crystal; symmetry; functional; result
C12H16O3; P-1, triclinic; r2SCAN+rVV10; "hole effective mass at 10 degrees from the crystallographic a direction 16 m_0; hole mass m_h at 13° off the b-axis 27 m_0"
HfMnCo2; P4/mmm, tetragonal; r²SCAN; "first-neighbor distance r(Hf–Co) 2.62 Å; first-neighbor distance r(Mn–Co) 2.62 Å"
RbAgF4; I4/mcm, tetragonal; r²SCAN; E(VB) − E(VB−1) 0.00 eV
LaRhAsN; P4/nmm, tetragonal; r²SCAN; "average Bader volume of La 20.5 Å³; average Bader volume of Rh 17.1 Å³; average Bader volume of As 15.1 Å³; average Bader volume of N 15.5 Å³"
Hf3RhN; Cmcm, orthorhombic; r²SCAN; "mean Bader charge on hafnium atoms 1.45 e; mean Bader charge on rhodium atoms -2.35 e; mean Bader charge on nitrogen atoms -1.99 e"
AgPdTeO6; P-31c, trigonal; r²SCAN; "average Bader volume of Ag 15.1 Å³; average Bader volume of Pd 10.9 Å³; average Bader volume of Te 8.9 Å³; average Bader volume of O 12.5 Å³"
B4 magnesium oxide; -; r²SCAN; "O quadrupolar coupling constant C_Q (absolute value) 0.121 MHz; highest O NQR frequency 0.036 MHz"
Tl2AgAlF6; Fm-3m; r²SCAN; "average Bader volume of Tl 26.4 Å³; average Bader volume of Ag 17.9 Å³; average Bader volume of Al 3.0 Å³; average Bader volume of F 13.2 Å³"
Y5Al3C4; P4/mbm, tetragonal; r²SCAN; "wavelength at the reflectance minimum 400 nm; reflectance at the dip 35 %"
SrFe4Al8; I4/mmm, tetragonal; r²SCAN; enthalpy of formation -0.25 eV/atom
NaTl3Cu4Te2O12; C2/m, monoclinic; r²SCAN; valence-band separation E_v1 − E_v2 within the VBM spin channel 0.00 eV
Ca4Se3Cl2; C2/m, monoclinic; r2SCAN with spin–orbit coupling; "VB spin splitting 0.00 meV; α (VB spin splitting) 0.00 eV Å; spin splitting of the conduction band 0.00 meV; SOC-induced spin-splitting parameter α (conduction band) 0.00 eV Å"